First-principles data

## Mn2FeNi in Pmm2, at 2 GPa
DFT (r2SCAN) results
DOS near E$_F$ (about ±0.2 eV): 1.048 states/eV per atom
average Fermi velocity: 2.314 10⁵ m/s

## In$_2$Al$_2$NSb$_3$ in Pmm2, orthorhombic
hybrid DFT (HSE06) results
DOS near E$_F$ (about ±0.2 eV): 0.099 states/eV per atom